[GW (G0W0 from PBE)] Mg2SnGeO6 (space group R3): computed band gap = 4.43 eV
[DFT (PBEsol)] ordered Hf0.5Ti0.5Si2 (space group C2/m, no. 12), (001) surface plane, film thickness 6.4 Å: computed band gap = 0.00 eV